According to r2SCAN, LiHg2BSe4 [I-4] (-3% biaxial strain in the (001) plane) has a strain energy per atom of 9.558 meV per atom and a mean biaxial stress (tension positive) of -2.310 GPa. According to HSE06, Zn3Al [C2/m, monoclinic] ((010) biaxial strain, ε = +1%) (remark: doubtful: the k-mesh, or the interpolation on it, may be too coarse) has a strain energy per atom of 0.496 meV per atom and a mean biaxial stress (tension positive) of 0.278 GPa. At the BLYP level, MgZnO2 [P-4m2] (+2% uniaxial strain along [001]) shows a strain energy per atom of 1.172 meV per atom and a uniaxial stress σ (positive in tension) of 1.465 GPa. According to optB88-vdW, InGa5P5Sb [P3m1] (+2.4% biaxial strain in the (0001) plane) has a strain energy per atom of 12.08 meV per atom and a mean biaxial stress (tension positive) of 3.184 GPa.